Computed values

When YAl7N8 (P4/mmm) is calculated with GGA-PBEsol, the volume is 9.3 Å³ per atom.
We ran r²SCAN on ZrHf (P-6m2, hexagonal) (+3% biaxial strain in the (0001) plane) and found that its density of states within about 0.2 eV of the Fermi level is 0.735 states/eV per atom and its mean Fermi velocity is 3.902 10⁵ m/s.